Formula & Symmetry & Case & Method & Remark & Result \\
\hline
SiCH₃(ads) + H(ads) → CH₄(ads) + Si(ads) on Co/Si-terminated CoSi₂(110) & - & - & harmonic transition-state theory on optB88-vdW//rev-vdW-DF2 & the same calculation in rev-vdW-DF2 missed its lab check on barriers & 200 °C forward rate constant per site at unit coverages, log10(k/s⁻¹) -9.6; 300 °C forward rate constant per site at unit coverages, log10(k/s⁻¹) -5.6; 400 °C forward rate constant per site at unit coverages, log10(k/s⁻¹) -2.8; lg(k$_{rev}$/s⁻¹) at 300 °C, site-normalised, unit coverages -3.7 \\
platinum (Pt) & Fm$\bar{3}$m & open step along [11-2] on the (111) surface, no reconstruction, monolayer-high, from the (132) vicinal surface with 5.5 Å wide terraces & LDA on rescaled PBEsol geometries & the same calculation in r2SCAN+rVV10 missed its lab check & formation energy per step-edge period 949 meV; step formation energy β per unit length 198.6 meV/Å \\
tantalum disilicide (TaSi$_2$) & P6$_2$22 & free-standing 0.43 nm thick (10-11) film, atomic layers: 11, termination: Si on both faces, as-cut spacing to next Si layer: 0.67 Å, temperature: 300 K, transport direction: [11$\bar{2}$$\bar{3}$] & RPBE on rescaled r2SCAN geometries & not checked against measurements; functionals differ widely on its moments & Sharvin conductance per unit width 1.67 G₀/nm; conductance per unit cross-section in the ballistic limit 0.299 ×10¹⁵ S/m²; specific ballistic conductance (G/A) divided by its bulk value 0.805; relative conductivity σ/σ$_{bulk}$ (constant-τ approximation, same τ for both) 0.313; majority-spin fraction of the ballistic conductance 50 % \\
sapphire (aluminium oxide) & - & defect pair of nitrogen incorporated on the oxygen sublattice and germanium incorporated on the aluminum sublattice (NO–GeAl), charge -1, spin 1/2, about C1 symmetry, nucleus: Al with 6 O at 1.84 to 2.00 Å, 3.42 Å from the atom with the most spin & PBEsol on HSE06 geometries & this charge is never the stable one & ²⁷Al C$_Q$ -4.22 MHz; integrated spin magnetization in the atom's Voronoi volume 0.005 electrons \\
hydroxylated β-Ga2O3(010), with 5.8 terminal OH and 5.8 bridging OH per nm² & - & surface O atom (bonded to H, and to O of the adsorbate; 0.2 Å above the adsorbate-free surface's top heavy atom) beside reacted atomic O (turned into HO2 (with OH from the slab, on Ga)), coverage 0.73 per nm² & r2SCAN on r2SCAN+rVV10 geometries & other products may be lower; less sure, as electrons probably drifted into a level that the hole pulls down & atoms-in-molecules (AIM) charge on O with the core vacancy present and its charge counted -0.43 e \\
HCl-modified (0.9 nm⁻²) reconstructed a-InGaZnO$_4$ surface with OH & - & recoil ejection of InCl from the surface, E$_{recoil}$ = 10.08 eV applied to InCl as a whole along the outward surface normal, 5 In-O surface bonds, In 1.94 Å below the topmost atom, 1.16 nm² cell, 0 K, single trajectory, desorbing fragment = kicked atoms and any ligands dragged along, minus those lost & r2SCAN molecular dynamics & may be off, as the trajectory didn't conserve energy well; a learned potential made the glass & kinetic energy associated with the fragment's normal velocity at 176.8 fs 0.66 eV; kinetic energy associated with the fragment's normal velocity at 233.8 fs 0.66 eV; kinetic energy associated with the fragment's normal velocity at 285.92 fs 0.80 eV; kinetic energy associated with the fragment's normal velocity at 342.76 fs 0.60 eV \\
fluorinated bixbyite In2O3(111), with 3.4 F per nm² & - & reaction In(tfac)2* + F* + Htfac(g) → In(tfac)3* + HF(g) (tfac = trifluoroacetylacetonate) at a top In atom (originally bonded to 3 O and 3 F), 1.78 nm² cell & HSE06-D3(BJ)//r2SCAN+rVV10 & not checked against measurements; a state may be metastable & ΔE$_{uptake}$ of the ligand 1.63 eV \\
one Sn interstitial in porous carbon-doped oxide (SiCOH) with a methyl-to-Si ratio of 2/3 & - & cell average, taking the minimum-energy configuration from each cell & PBEsol on r2SCAN geometries & not checked against measurements; the glass is a bond-switching model & (+/2+) CTL above the VBM 1.62 eV; (0/+) CTL above the VBM 2.57 eV \\
CsCl-type IrAl(110) / one sheet of graphene / CsCl-type IrAl(110) junction & - & from the bottom layer upward, supercells of 4:10:4 surface cells, maximum applied strain 1.4%, layer-to-layer rotations of 6° then 6° in the close-packed rows, zigzag rows for the sheet & LAK + Landauer transport & the same calculation in r2SCAN missed its lab check on sharp joins of pure metals; an idealized interface & specific resistance 149 fΩ m²; 1 − T̄ (T̄ = mean electron transmission probability) 97.6 %; Landauer G/A 0.006548 ×10¹⁵ S/m² \\
a-In-Zn-O (cation ratio In:Zn = 2:1) & - & Zn atom (bonded to 4 O and 1 H; to 5 O without the defect; 2.14 Å from the defect) at an O vacancy holding one H (charge +1; as H on metal; the missing O was bonded to 2 In and 2 Zn; nearest metals Zn at 2.2 Å, Zn at 2.3 Å, In at 2.3 Å, In at 2.6 Å and In at 3.0 Å) & r2SCAN & such values missed their lab check; a learned potential made the glass & C_Q (e²qQ/h) of ⁶⁷Zn 18.4 MHz; EFG asymmetry parameter η 0.58 \\
hydrogen interstitial (H_i) in amorphous In-Si oxide with In:Si = 14:1 & - & independent structural model 5 with 152 atoms & DD-PBE0 & a learned potential made the glass; the activation energy is too high, to judge by measurements on In-Ga-Zn oxides & minimax barrier for long-range diffusion starting at the lowest-energy site, charge state +1 1.37 eV \\
hafnium (Hf) & P6$_3$/mmc & yttrium diffusion via vacancies, substitutional on the Hf site, paired with V_Hf & PBEsol on r2SCAN geometries & the same calculation in r2SCAN missed its lab check on differences between solutes & diffusion activation energy at the equilibrium vacancy concentration 3.15 eV; Q at fixed vacancy concentration 0.80 eV \\
otherwise clean Ge(001)-2×1, strained by −3.0% in its plane & - & reaction SiH3* → SiH2* + H* (decomposition of an adsorbed fragment; the group's H moves to a surface Ge atom that is three or more bonds from its site, and its Si atom bonds to a surface Ge atom that is two bonds from its site) at the two atoms of one dimer (Ge-SiH3 and Ge-H), 2.41 nm² cell & r2SCAN+rVV10 & a state with two lone dangling bonds may have a lower, spin-polarized form & ZPE correction to the reaction energy -0.01 eV \\
hydrogen-terminated silicon (110) with one Si-H bond per top-layer atom & - & etch step (*Si)(*SiH)2Si(OH) + H2O(g) + NH3(g) → (*SiH)2Si(OH)2 + *SiH + NH3(g) (H2O breaking the Si-Si back bond, with NH3 as the proton's relay), in-plane cell area of 1.25 nm² & r2SCAN+rVV10 & its k-points omit Γ, so the gap may be too wide & E$_{HOMO}$ (slab, before reaction, vs. vacuum) -5.38 eV; pre-reaction lowest unoccupied energy level of the slab with respect to vacuum -3.31 eV; E$_{HOMO}$ of the reacted slab (E$_{vac}$ = 0, any gas product removed) -5.19 eV; E$_{LUMO}$ of the reacted slab (E$_{vac}$ = 0, any gas product removed) -3.09 eV \\
hydroxylated monoclinic HfO2(-111), with 2.3 terminal OH, 2.3 bridging OH and 2.3 H2O per nm² & - & recoil ejection of H from the surface, PKA: outermost H with 1 H–O bond to the surface, E$_{PKA}$ = 5.961 eV, direction: outward normal, cell: 1.31 nm², temperature: 0 K, one trajectory & r2SCAN molecular dynamics & - & ΔE$_{pot}$(t = 1.68 fs) 1.73 eV; ΔE$_{pot}$(t = 3.88 fs) 3.91 eV; ΔE$_{pot}$(t = 7.79 fs) 4.94 eV; ΔE$_{pot}$(t = 14.72 fs) 5.24 eV; ΔE$_{pot}$(t = 22.02 fs) 5.27 eV; ΔE$_{pot}$(t = 29.37 fs) 5.25 eV \\
SiO$_2$ on strained Si$_{0.75}$Ge$_{0.25}$(001) lattice-matched in plane to Si & - & O atom (bonded to 2 Si at 1.61 to 1.68 Å with an angle of 134°; 3.3 Å from the defect's centre; 0.8 Å into the amorphous SiO2 from the interface) at a Si dangling bond (backed by three Si) (charge -1; 0.5 Å into the Si0.75Ge0.25 from the interface) in a stack & r2SCAN ΔSCF on HSE06 geometries & atoms' shifts narrowly missed their lab check; one small model of the interface; the alloy is an ordered stand-in & oxygen 1s binding energy minus its average over the interior of the amorphous SiO$_2$ lacking the defect -1.69 eV \\
(101) surface of α-cristobalite SiO$_2$ with 4.9 Q³ silanols/nm² & - & loss peak (mostly the O-H stretch of weakly hydrogen-bonded OH bonded to Si; the lower in wavenumber of 2 such) in the infrared difference spectrum (after less before, reacting groups only, field normal to the surface, 20 cm-1 line width) of the step O-H* + SiMe3(OMe) → O-SiMe2(OMe)* + CH4, simulation cell of 1.6 nm² & r2SCAN+rVV10 & such values missed their lab check in r2SCAN+rVV10; the product may have lower forms & harmonic frequency ω 3696 cm-1 \\
ferroelectric LN & R3c & iridium incorporated on the niobium sublattice (IrNb) & HSE06 & spin-orbit coupling matters here, and is left out; less sure for a partly filled d or f shell; a charge may not be stable; the host's gap is unsure & (3+/4+) CTL above the VBM 0.61 eV; (3+/4+) CTL below the CBM 4.52 eV; (2+/3+) CTL above the VBM 0.84 eV; (2+/3+) CTL below the CBM 4.29 eV \\
amorphous In-Ga-Zn oxide (In:Ga:Zn = 1:3:2) & - & O atom (bonded to 2 Ga and 2 Zn; 3.09 Å from the defect) at interstitial H (charge -1; as H on metal; nearest metals Zn at 1.7 Å, Zn at 1.7 Å, Ga at 2.6 Å, Ga at 3.0 Å and Zn at 3.6 Å) & r2SCAN & such values missed their lab check; a learned potential made the glass; usually not the lowest form at this charge; the sign means little, as η is near 1 & ¹⁷O quadrupolar coupling constant C_Q -3.25 MHz; EFG asymmetry parameter η 0.91 \\
the second transition state in the aqueous cleavage of the Ge-O bond of GeH2(SiH3)-OH (a cluster model of SiGe) by water & - & 3 further explicit waters, in pure water, associative path; at this point: Ge-O breaks and 2 H transfers & ωB97M-V/SMD//B3LYP-D4 & - & Ge-O Wiberg bond order (bond to the leaving group) 0.28; IAO net charge q(Ge) of the central atom 0.61 e; IAO atomic charge on the departing O atom -0.73 e \\
substitutional Ta at a lattice site 4.0 Å below the ferromagnetic Ni(111) surface & - & - & rev-vdW-DF2 & - & perpendicular height of tantalum measured from the outermost atoms of the clean surface -3.95 Å; off-centre displacement of the tantalum atom 0.06 Å; shortest Ta–Ni distance 2.49 Å; Ta Bader charge 1.22 e; magnetic moment change of the slab -4.6 Bohr magnetons; largest shift in a host atom's position 0.12 Å \\
SiHI$_2$(a) → SiI$_2$(a) + H(a) on Si-terminated Mo$_3$Si(110) predosed to a coverage of 5.9 O atoms/nm² & - & A = 1.35 nm² & harmonic transition-state theory on RPBE//rev-vdW-DF2 & the layer rearranges into a higher form than its reference, and a lower one may exist; an adsorbed state may be short-lived & lg(k$_{rev}$/s⁻¹) at 300 °C, site-normalised, unit coverages 9.9 \\
indium(III) phosphide (InP) & - & defect pair of a phosphorus antisite on the indium site and beryllium incorporated on the indium sublattice (PIn–BeIn), Cs geometry, charge q = +1 & r2SCAN & further local modes may be missing; the cell may be too small & Be–P separation averaged over 3 neighbours of the defect's beryllium atom (64-site supercell, single-k-point sampling) 2.239 Å; interatomic distance d_P–P from the defect P, averaged over 4 adjacent P atoms (single-k-point calculation, 64-site supercell) 2.273 Å; total spin magnetic moment 0 Bohr magnetons \\
O-covered Re(0001) (1.0 O atoms per nm² on the terrace) & - & etch step *Re + *O → ReO(g) (the Re is an adatom, and takes O from the terrace), cell area 1.05 nm² & r2SCAN+rVV10 & - & change in zero-point energy from initial state to transition state -0.04 eV \\
amorphous In-Ga oxide (In:Ga = 1:5) & - & Ga atom (bonded to 5 O; 3.38 Å from the defect) at interstitial H (charge -1; as a hydroxyl; nearest metals Ga at 2.4 Å, Ga at 2.5 Å, In at 2.6 Å, Ga at 3.0 Å and Ga at 3.1 Å) & r2SCAN & not checked against measurements; a learned potential made the glass; metals trap two of the electrons, and in HSE06 such forms are almost never as stable as charge +1; without the cell's charged background, about 0.2 eV higher per unit of positive charge; with the core hole its sign may differ & initial-state ΔBE(Ga 1s) vs. the Ga mean in the defect-free film -0.22 eV; initial-state gallium 1s core-electron binding energy minus that of the same atom without the defect 0.02 eV \\
rutile TiO2 & P42/mnm & Os on Ti's site, net spin 3 μB at charge +1 and 2 μB at charge 0 & HISS & depends on the cell's size; such values missed their lab check & E$_{em}$ for electron capture at q = +1 (vertical, if radiative) 0.47 eV; Franck-Condon photoionization energy for electron release from charge 0 2.35 eV \\
gaseous YCl2(NMe2) & - & name: dichloro(dimethylamido)yttrium & binary-encounter-Bethe (BEB) theory on Hartree-Fock orbitals with an ωB97M-V threshold & not checked against measurements & electron-impact total ionization cross section (TICS) at 70 eV 18.0 Å²; electron-impact total ionization cross section (TICS) at 100 eV 17.4 Å²; electron-impact total ionization cross section (TICS) at 200 eV 13.7 Å²; electron-impact total ionization cross section (TICS) at 500 eV 7.96 Å²; electron-impact total ionization cross section (TICS) at 1000 eV 4.80 Å² \\
(001) surface of monoclinic WO$_3$, bare at first, then loaded with 3.7 HF per nm² & - & cell area 1.08 nm² & rev-vdW-DF2//r2SCAN+rVV10 & - & ΔE$_{vac}$ vs. the unmodified surface (referenced to the potential deep in the slab) 0.07 eV \\
oxygen-vacancy–hydrogen complex near the interface of SiO$_2$-capped polar GaN & - & 1.2 Å inside the a-SiO$_2$ layer, measured from interface 1 with the Ga-face (0001) of GaN & HSE06 & one site in one model; the passivant doesn't stay bonded at the defect & net spin moment of the cell at charge +3 0.00 Bohr magnetons; nearest-neighbour distance of the H atom (H–O), q = +3 0.974 Å; IAO partial charge on H (charge state +3) 0.42 e \\
gallium(III) nitride (GaN) & - & fluorine interstitial ($\mathrm{F_{i}}$), net charge +1 per defect, number density 1 x 10^20/cm^3, scattering by free charge carriers excluded & r2SCAN + T-matrix and Boltzmann transport & this method missed its lab check on dopants that give free carriers; the defect's scattering is probably a little low; rough, as an atom is too loosely held to be harmonic; its structure depends on the supercell's size & phonon thermal conductivity normal to the c-axis at 300 K 109 W/(m·K); c-axis lattice thermal conductivity κ$_L$ at 300 K 94.6 W/(m·K) \\
[Fe(CH$_2$N$_5$)$_2$(H$_2$O)$_4$] dissolved in water & - & octahedral, quintet, ligand bound by 2 ring N; ligand, in any protonation state: 5-aminotetrazolate & B3LYP-D4/C-PCM with no outer waters & - & shortest bond length from Fe to the ligand's ring N 2.118 Å; longest bond length from Fe to the ligand's ring N 2.123 Å; shortest Fe–O(water) distance 2.207 Å; longest Fe–O(aqua) distance 2.224 Å \\
ordered Hf$_{0.5}$Zr$_{0.5}$O$_2$ & Pc & nitrogen interstitial ($\mathrm{N_{i}}$), total spin moment of 0 μB in the +5 charge state and 1 μB in the +4 charge state, with a metastable structure in the +5 charge state & HISS & a lower electronic state was found; one charge is never the lowest (negative U); an unsure charge correction; a lower structure may be missing; such values missed their lab check & photoluminescence linewidth at 0 K for recombination of a conduction-band electron with the defect in charge state +5 0.53 eV \\